Compound	Space group	Functional	Result
ordered Ta<sub>0.5</sub>Nb<sub>2.5</sub>N<sub>5</sub>	Cm	r²SCAN	average high-frequency dielectric constant 11.20; n<sub>∞</sub> (orientational average) 3.346
Cd<sub>4</sub>PbSTe<sub>4</sub>	R3m	PET-OMAD-S (machine-learned potential)	lowest optical phonon frequency at Γ (imaginary shown as negative) 10.12 cm⁻¹